[Hg(NH₃)₆]2+ cation in aqueous media, octahedral coordination, spin singlet by ωB97M-V/SMD//B3LYP-D4 with no outer waters -> WBI of the Hg–N bond to ammonia 0.14
aqueous [Hg(NH3)4]²⁺, tetrahedral, singlet by ωB97M-V/SMD//B3LYP-D4 with no outer waters -> WBI of the Hg–N bond to ammonia 0.21